We ran r²SCAN on In3Al2N2P3 (R3m, no. 160) and found that its formation energy per atom is -0.38 eV atom⁻¹. We ran LDA on Mg2Zn3S2Te3 (R3m, no. 160) (remark: doubtful: it includes the strain energy of another functional's geometry) and found that its formation energy per atom is -0.67 eV atom⁻¹. When Hg4S3Te (Pmn21, no. 31) is calculated with PET-OMat-S (machine-learned potential), the formation energy per atom is -0.12 eV atom⁻¹. We ran mBEEF on NaLi7 (Im-3m, no. 229) and found that its formation energy per atom is 0.01 eV atom⁻¹. When HfTi2Se (Cmcm, no. 63) is calculated with MACE-MPA-0 (machine-learned potential), the formation energy per atom is -0.62 eV atom⁻¹. We ran MACE-MPA-0 (machine-learned potential) on Cu2Ni2Zn4SiGe (P2/m) and found that its formation energy per atom is -0.14 eV atom⁻¹. We ran GGA-PBEsol on TiNiCo2Al10 (I4/mmm, no. 139) and found that its formation energy per atom is -0.35 eV atom⁻¹. We ran GGA-PBEsol on LaAgGa2 (Cmcm, no. 63) and found that its formation energy per atom is -0.53 eV atom⁻¹. We ran PET-OMat-S (machine-learned potential) on SrAu2SiSe4 (I222, no. 23) and found that its formation energy per atom is -0.70 eV atom⁻¹. When Ti2Co3NiSi4 (C222) is calculated with HSE, the formation energy per atom is -0.50 eV atom⁻¹. When MgMoO4 (P4/nbm, no. 125) is calculated with WC, the formation energy per atom is -2.40 eV atom⁻¹. Experiment gives MgMoO4 (C2/m) a formation enthalpy of -329.9 kcal/mol, or -2.384 eV/atom (298 K). When Rb2KNb3O9 (P3m1, no. 156) is calculated with HSE, the formation energy per atom is -2.53 eV atom⁻¹. When FePt2Pd2Ni3 (P2/m, no. 10) is calculated with r²SCAN, the formation energy per atom is -0.08 eV atom⁻¹. We ran GGA-PBEsol on Cr4Ru8BeSn3 (Pm-3m) (remark: not the ground state) and found that its formation energy per atom is -0.01 eV atom⁻¹. When K5PtAuO2 (P4/mmm) is calculated with r²SCAN, the formation energy per atom is -0.84 eV atom⁻¹. When Pd3As2 (Ibam, no. 72) is calculated with GGA-PBEsol, the formation energy per atom is -0.38 eV atom⁻¹. When Sn3GeSSe7 (Cm) is calculated with PET-MAD-S 1.6+D3(BJ) (machine-learned potential), the formation energy per atom is -0.38 eV atom⁻¹. We ran GGA-PBEsol on Cd2Zn4S2TeSe3 (Cm) and found that its formation energy per atom is -0.61 eV atom⁻¹. We ran r²SCAN+D3(BJ)-ATM on Y3ScAl4O12 (Pm) and found that its formation energy per atom is -3.67 eV atom⁻¹. When MnPt2Cu6 (C2/m, no. 12) is calculated with r²SCAN (remark: not the ground state), the formation energy per atom is -0.20 eV atom⁻¹. When SrMgGe3 (Cmcm, no. 63) is calculated with r²SCAN (remark: doubtful: it includes the strain energy of another functional's geometry), the formation energy per atom is -0.35 eV atom⁻¹. We ran r²SCAN on CdHgZnTe3 (P3m1, no. 156) and found that its formation energy per atom is -0.42 eV atom⁻¹. When K4InCl5 (I4/m) is calculated with LDA (remark: doubtful: it includes the strain energy of another functional's geometry), the formation energy per atom is -1.85 eV atom⁻¹. We ran mBEEF on Ni2Cu3Al2In3 (Cm) (remark: doubtful: it includes the strain energy of another functional's geometry) and found that its formation energy per atom is -0.23 eV atom⁻¹. When Nb3CAs (Cmcm, no. 63) is calculated with PET-MAD-S 1.6 (machine-learned potential), the formation energy per atom is -0.71 eV atom⁻¹. We ran PET-OMAD-S (machine-learned potential) on CuIn2Sn2 (C2/c, no. 15) and found that its formation energy per atom is -0.01 eV atom⁻¹. When MgAgCuIn (F-43m) is calculated with HSE (remark: doubtful: it includes the strain energy of another functional's geometry), the formation energy per atom is -0.14 eV atom⁻¹. We ran PET-OMAD-S (machine-learned potential) on Hg2AlGa3Se4Te4 (C2, no. 5) and found that its formation energy per atom is -0.40 eV atom⁻¹. When Sc5Sb4Se (Immm, no. 71) is calculated with GGA-PBEsol, the formation energy per atom is -1.13 eV atom⁻¹. We ran r²SCAN-L on Zn3Al2Se6 (R3, no. 146) (remark: doubtful: it includes the strain energy of another functional's geometry) and found that its formation energy per atom is -0.87 eV atom⁻¹. When MgTmSn (I4/mmm, no. 139) is calculated with PET-OMat-S (machine-learned potential), the formation energy per atom is -0.52 eV atom⁻¹. When Ga2SeSTe (Cc, no. 9) is calculated with HSE, the formation energy per atom is -0.65 eV atom⁻¹.